Formula  Space group  Functional  Remark  Result
trigonal KNiAlF6  P312, trigonal  PBE+U  -  position of the strongest infrared absorption line 540 cm^-1; band strength A of the most intense infrared absorption 666 km/mol per formula unit; volume-normalised total infrared band strength 15.19 km/mol per Å³; ω_max(Γ) without LO-TO splitting 549 cm^-1
rock-salt MgSe  -  r2SCAN+rVV10  -  position of the strongest infrared absorption line 189 cm^-1; band strength A of the most intense infrared absorption 913 km/mol per formula unit; volume-normalised total infrared band strength 22.49 km/mol per Å³; ratio of strongest-line to total infrared intensity (I_max/I_tot) 100 %; ω_max(Γ) without LO-TO splitting 189 cm^-1
monoclinic Pd3SeS3Cl2  Cm, monoclinic  r2SCAN+rVV10  -  position of the strongest infrared absorption line 312 cm^-1; band strength A of the most intense infrared absorption 187 km/mol per formula unit; volume-normalised total infrared band strength 4.77 km/mol per Å³; ratio of strongest-line to total infrared intensity (I_max/I_tot) 21 %; ω_max(Γ) without LO-TO splitting 423 cm^-1
monoclinic SrMgVN3  P2_1, monoclinic  r2SCAN  with a line 99% as strong at 704 cm⁻¹  position of the strongest infrared absorption line 637 cm^-1
LiPbF3  P63  r2SCAN+rVV10  -  position of the strongest infrared absorption line 87 cm^-1; band strength A of the most intense infrared absorption 605 km/mol per formula unit; volume-normalised total infrared band strength 28.55 km/mol per Å³; ω_max(Γ) without LO-TO splitting 618 cm^-1
tetragonal CsBa2Cr2F11  I4/mmm, tetragonal  PBE+U  -  position of the strongest infrared absorption line 495 cm^-1; band strength A of the most intense infrared absorption 1620 km/mol per formula unit; volume-normalised total infrared band strength 12.87 km/mol per Å³; ω_max(Γ) without LO-TO splitting 569 cm^-1
kesterite Cu2ZnSiS4  I-4, tetragonal  r2SCAN  -  position of the strongest infrared absorption line 484 cm^-1; band strength A of the most intense infrared absorption 1092 km/mol per formula unit; volume-normalised total infrared band strength 16.12 km/mol per Å³; ratio of strongest-line to total infrared intensity (I_max/I_tot) 47 %; ω_max(Γ) without LO-TO splitting 488 cm^-1
tetragonal CsRbThBr6  I-4, tetragonal  r2SCAN+rVV10  -  position of the strongest infrared absorption line 191 cm^-1; band strength A of the most intense infrared absorption 304 km/mol per formula unit; volume-normalised total infrared band strength 1.89 km/mol per Å³; ω_max(Γ) without LO-TO splitting 191 cm^-1
monoclinic Ba(OH)2·H2O  Pm, monoclinic  r2SCAN+rVV10  -  position of the strongest infrared absorption line 2710 cm^-1; band strength A of the most intense infrared absorption 3240 km/mol per formula unit; volume-normalised total infrared band strength 95.55 km/mol per Å³; ratio of strongest-line to total infrared intensity (I_max/I_tot) 41 %; ω_max(Γ) without LO-TO splitting 3693 cm^-1
CuAu-ordered GaAlAs2  P-4m2  r2SCAN  -  position of the strongest infrared absorption line 354 cm^-1; band strength A of the most intense infrared absorption 488 km/mol per formula unit; volume-normalised total infrared band strength 11.45 km/mol per Å³; ratio of strongest-line to total infrared intensity (I_max/I_tot) 47 %; ω_max(Γ) without LO-TO splitting 374 cm^-1
monoclinic KPdS2  C2/m, monoclinic  r2SCAN+rVV10  -  position of the strongest infrared absorption line 316 cm^-1; band strength A of the most intense infrared absorption 276 km/mol per formula unit; volume-normalised total infrared band strength 5.74 km/mol per Å³; ratio of strongest-line to total infrared intensity (I_max/I_tot) 53 %; ω_max(Γ) without LO-TO splitting 410 cm^-1
PSF3  Pnma  r2SCAN+D4  -  position of the strongest infrared absorption line 949 cm^-1; band strength A of the most intense infrared absorption 501 km/mol per formula unit; volume-normalised total infrared band strength 13.84 km/mol per Å³; ω_max(Γ) without LO-TO splitting 1011 cm^-1